Calculated properties

Formula & Space group & Method & E_form [eV atom⁻¹] \\
\hline
TiCu3Al2 & P-3m1 & r2SCAN meta-GGA & -0.27 \\
Ca₂MoO₄ & Pbca, #61 & r2SCAN meta-GGA & -2.76 \\
Co₂AlB₂ & Cmmm, #65 & r2SCAN meta-GGA & -0.26 \\
Sr₂CuIn₃ & Cm, #8 & r2SCAN+rVV10 & -0.45 \\
Ag₄SiSe₄ & I4̄, #82 & r2SCAN meta-GGA & -0.28 \\
As₂O₂Te & I4/mmm, #139 & r2SCAN+rVV10 & -0.38 \\
In₂VTe₄ & P3̄m1, #164 & r2SCAN+rVV10 & -0.49 \\
V5C2 & C2/m & r2SCAN meta-GGA & -0.43 \\
CdZn₇In₈P₈S₈ & P1, #1 & HSE06 hybrid DFT & -0.59 \\
VNi₆Ge & P4/mmm, #123 & r2SCAN meta-GGA & -0.22 \\
ScNi₄Al & Cmmm, #65 & r2SCAN meta-GGA & -0.47 \\
GdCo4B4 & P42/nmc & r2SCAN meta-GGA & -0.40 \\